First-principles data

Crystal; Space group; Method; Result
AuGeTe; Pca21, no. 29; r²SCAN; "Au 5d orbital occupancy per atom 9.5; DOS-weighted average of E − EF over occupied Au 5d states -5.26 eV; Ge 4s orbital occupancy per atom 1.7; DOS-weighted average of E − EF over occupied Ge 4s states -8.19 eV; Ge 4p orbital occupancy per atom 2.5; DOS-weighted average of E − EF over occupied Ge 4p states -3.66 eV"
BaRhIn; P213, no. 198; r²SCAN; "real part of the dielectric function at 633 nm -3.5; dielectric loss factor ε″ at 633 nm wavelength 15"
Sr2Pd4In3; Cmce, no. 64; r²SCAN; "Sr 4d contribution to N(EF) in states per eV per Sr atom 0.38; Pd 4d contribution to N(EF) in states per eV per Pd atom 0.21; In 5s contribution to N(EF) in states per eV per In atom 0.068; In 5p contribution to N(EF) in states per eV per In atom 0.53"
C10H18O4S2; P21/c, no. 14; HSE; calculated band gap 5.91 eV
Cs2InCmI6; Fm-3m, no. 225; r2SCAN+rVV10 shifted to the HSE06 gap; "static refractive index n(0) 2.00; high-frequency dielectric constant 4.00; refractive index n (λ = 589 nm) 2.11; direct absorption onset at α = 1 μm⁻¹ 2.85 eV; calculated E_onset − Eg 0.23 eV; direct absorption onset at α = 10 μm⁻¹ 4.07 eV"
YScB4; P6/mmm; r²SCAN; "intensity reflection coefficient at 450 nm 37 %; intensity reflection coefficient at 550 nm 34 %; intensity reflection coefficient at 633 nm 38 %; intensity reflection coefficient at 650 nm 37 %"
Sr3AlSb3; Cmce, no. 64; r2SCAN+rVV10 shifted to the HSE06 gap; "a-axis refractive index at 589 nm 3.83; index of refraction for b-polarized light (589 nm) 3.77; refractive index nc at 589 nm 3.64"
ZnGa2Te4; I-42m, no. 121; r2SCAN+rVV10; "in-plane electron effective mass m*ab 0.30 m_0; electron effective mass along c 0.23 m_0"
Y3MgCu2; P4/mmm, no. 123; r²SCAN; "⟨V_Bader⟩(Y) 18.9 Å³; ⟨V_Bader⟩(Mg) 29.1 Å³; ⟨V_Bader⟩(Cu) 26.6 Å³"
CoIrP; F-43m, no. 216; r²SCAN; incompressibility 270 GPa
Rb4TlZn3F12; Im-3m, no. 229; r²SCAN; electron effective mass 7.70 m_0
Co(C4H6N8)(N3)2; P-1; r2SCAN+rVV10; maximum spin moment within an atomic sphere 2.46 μ_B
Zr4InGa; P4/mcc, no. 124; r²SCAN; "shortest Ga–Ga bond length 2.78 Å; shortest In–In bond length 2.78 Å; first-neighbor distance r(Zr–Ga) 2.88 Å"
C3H11MnNO8P2; P-1, no. 2; r2SCAN+U+rVV10 shifted to the HSE06 gap; "n(589 nm) at 37° from c 1.63; principal refractive index at 589 nm (41° from b) 1.64; real part of the refractive index at 589 nm with the electric field 13° off the a axis 1.66"
TlMoHCl6; P1, no. 1; r2SCAN+U+rVV10 shifted to the HSE06 gap; "calculated E_onset − Eg 0.62 eV; direct absorption onset at α = 10 μm⁻¹ 2.41 eV; direct optical absorption coefficient α at λ = 589 nm 0.44 per μm; theoretical maximum power conversion efficiency of a 0.5 μm thick solar cell from direct absorption 16.2 %"
LaYIn2; Fm-3m, no. 225; r²SCAN; incompressibility 56 GPa
SrCaRh2N2; P-4m2, no. 115; r²SCAN; "abs(CQ) for Ca 0.297 MHz; highest NQR transition frequency for Ca 0.064 MHz; principal component of the electric field gradient at the rhodium site -13.8 ×10²¹ V/m²; asymmetry parameter of the electric field gradient at Rh 0.00; principal component of the electric field gradient at the nitrogen site -4.69 ×10²¹ V/m²; asymmetry parameter of the electric field gradient at N 0.10"
Rb3Li2AuF9; P-3m1, no. 164; r²SCAN; average volume per atom 15.2 Å³/atom
Sc2CrAuC; P4/mmm, no. 123; r²SCAN; formation energy per atom -0.58 eV/atom
SrYAgS3; Cmcm, no. 63; r²SCAN; formation energy per atom -1.85 eV/atom
C24H26Cl2CoN4O16; P-1, no. 2; r2SCAN+rVV10; average volume per atom 9.5 Å³/atom
C16H18Br2N2NiO2S4; P-1, no. 2; r2SCAN+rVV10; "principal component of the electric field gradient at the bromine site 77.0 ×10²¹ V/m²; asymmetry parameter of the electric field gradient at Br 0.08; abs(CQ) for Br 575 MHz; highest NQR transition frequency for Br 288 MHz"
Cu4Au4In; I4/m, no. 87; r²SCAN; "absorption cross section per unit volume of a small sphere in water from 400 to 700 nm 23 μm²/μm³; absorption cross section per unit volume of a small sphere in water from 700 to 1350 nm 1.7 μm²/μm³"
PbPtBr6; C2/c, no. 15; r2SCAN+rVV10; "formation energy relative to the convex hull 7 meV atom⁻¹; cohesive energy 2.89 eV/atom; density 6.18 g/cm³; DFT+SOC formation energy -0.583 eV/atom"
InSiSe3; P-31m, no. 162; r2SCAN+rVV10; "electron density-of-states effective mass 0.15 m_0; effective density of states in the conduction band at room temperature 1.5e+18 cm⁻³; splitting between the lowest and second-lowest conduction bands 0.58 eV; effective mass of a hole (m*h) 0.90 m_0; hole DOS effective mass 3.7 m_0; 300 K effective density of valence-band states NV 1.8e+20 cm⁻³"
CuS2O7; P-1, no. 2; r2SCAN+U; average volume per atom 13.6 Å³/atom
Sc3Ir4P4; Immm, no. 71; r²SCAN; electronic DOS at the Fermi energy 0.32 per eV per atom
CaRh6Ge4; P-6m2, no. 187; r²SCAN; "real part of the dielectric function at 633 nm 0.60; dielectric loss factor ε″ at 633 nm wavelength 22"
Y2Pt4SnSi3; P-4m2; r²SCAN; "G 33.2 GPa; Young's modulus of elasticity 92.7 GPa; Poisson ratio 0.40; density 10.6 g/cm³; K 144 GPa; universal anisotropy 2.0"
PbFePuO6; P-31c; r2SCAN+U; maximum spin moment within an atomic sphere 3.95 μ_B
Li2(SH)(SeH); Pmc21, no. 26; r²SCAN; "formation energy relative to the convex hull 2 meV atom⁻¹; cohesive energy 3.02 eV/atom; density 2.06 g/cm³"
Ba2PdPt4Sb3; P-4m2, no. 115; r²SCAN; "intensity reflection coefficient at 450 nm 44 %; intensity reflection coefficient at 550 nm 51 %; intensity reflection coefficient at 633 nm 46 %; intensity reflection coefficient at 650 nm 46 %"